Calculated properties

Sc2Te5S in Cm
functional: r2SCAN+D3(BJ)
remark: doubtful: the cell and its end members may not have kept one structure
alloy formation enthalpy from the Cmcm parent compounds ScTe₃ and ScS₃: 31.94 meV per atom